Computed values

At the DFT-PBEsol level, double perovskite Ba₂YSbO₆ shows a formation energy of -2.8 eV/atom.
According to r2SCAN+rVV10, CsNa₂PS₄ in I4̄2m, tetragonal has a formation energy of -1.1 eV/atom.
At the r2SCAN+rVV10 level, LiSi₅S in P3̄m1, trigonal shows a formation energy of -0.4 eV/atom.
According to r2SCAN+rVV10, Ca₃Mg₂Au₂Te₂ in R3̄m, rhombohedral has a formation energy of -1.1 eV/atom.